Formula	System	Theory	Remark	Clamped-ion term e33^(0) [C/m²]	Internal-strain contribution to the piezoelectric constant e33 [C/m²]	Unrelaxed-ion elastic constant C33 [GPa]
lanthanum-doped ZrO<sub>2</sub> in the polar Pca2_1 phase, La on 6.25% of cation sites with compensating V_O on 1.56% of O sites	(001) film at +3% biaxial strain, one quasi-random Zr30La2O63 cell, single domain, axis 1 the long one and 3 along the polarization as counted from fluorite	r²SCAN+rVV10	-	0.52	-3.11	381
Zn-Zr co-doped wurtzite Al<sub>0.75</sub>Sc<sub>0.25</sub>N with 4.17% Zn and 4.17% Zr on the cation sites	stress-free, one quasi-random Al32Sc12Zr2Zn2N48 cell, single domain	r²SCAN+rVV10	-	-0.54	2.91	377
wurtzite AlN doped with 16.7% Sc on the cation sites	(0001) film at +3% biaxial strain, one quasi-random Al40Sc8N48 cell, single domain	r²SCAN+rVV10	-	-0.29	3.16	366
barium-doped Hf<sub>0.5</sub>Zr<sub>0.5</sub>O<sub>2</sub> in the polar Pca2_1 phase, Ba on 3.12% of cation sites with compensating V_O on 1.56% of O sites	(111) film at +2% biaxial strain, one quasi-random Zr16Hf15BaO63 cell, single domain, axis 1 the long one and 3 along the polarization as counted from fluorite	r²SCAN+rVV10	-	0.59	-2.04	407
wurtzite AlN doped with 33.3% Gd on the cation sites	(0001) film at +2% biaxial strain, one quasi-random Al32Gd16N48 cell, single domain	r²SCAN+rVV10	-	-0.48	2.62	342
Ge-doped polar orthorhombic Hf<sub>0.5</sub>Zr<sub>0.5</sub>O<sub>2</sub> (Pca2₁) with Ge on 6.25% of cation sites	(111) film at -2% biaxial strain, one quasi-random Hf15Zr15Ge2O64 cell, single domain, axis 1 the long one and 3 along the polarization as counted from fluorite	r²SCAN+rVV10	-	0.60	-3.07	471
Si-doped polar orthorhombic HfO<sub>2</sub> (Pca2₁) with Si on 6.25% of cation sites	(111) film at +1% biaxial strain, one quasi-random Hf30Si2O64 cell, single domain, axis 1 the long one and 3 along the polarization as counted from fluorite	r²SCAN+rVV10	-	0.49	-2.72	460
wurtzite Al0.67Sc0.33N with Mg on 8.33% of the cation sites and Hf on 8.33% of the cation sites	stress-free, one quasi-random Al24Sc16Hf4Mg4N48 cell, single domain	r²SCAN+rVV10	-	-0.41	3.86	332
wurtzite ZnO doped with 25% Be on the cation sites	(0001) film at -2% biaxial strain, one quasi-random Zn36Be12O48 cell, single domain	r²SCAN+rVV10	linear only in small strains	-0.70	1.30	384
wurtzite GaN doped with 8.33% B on the cation sites	(0001) film at +2% biaxial strain, one quasi-random Ga44B4N48 cell, single domain	r²SCAN+rVV10	-	-0.79	1.71	458
wurtzite-type GaN containing Si at 6.25% of cation sites and charge-balancing cation vacancies at 2.08% of cation sites	stress-free, one quasi-random Ga44Si3N48 cell, single domain	r²SCAN+rVV10	-	-0.83	1.65	474
wurtzite AlN doped with 4.17% Fe on the cation sites	stress-free, one quasi-random Al46Fe2N48 cell, single domain	r²SCAN+rVV10	-	-0.48	1.95	468